First-principles data

Task: estimate the rev-vdW-DF2//r2SCAN+rVV10 result for the ligand transfer F* + AlF(CH3)2 → CH3* + AlF2(CH3), which hands CH3 to a top Si atom (originally bonded to 3 O and 1 F) on α-cristobalite SiO2(101) with 4.9 F per nm² (1.63 nm² cell) (remark: r2SCAN+rVV10 missed its lab check on barriers; a higher saddle may lie on the way).
Answer: intrinsic barrier from the adsorbed state 0.82 eV, energy of the transition state relative to the isolated reactants 0.37 eV, activation energy of the reverse reaction, measured from an intermediate 1.57 eV and overall barrier including desorption (largest rise from any state to a later one) 0.82 eV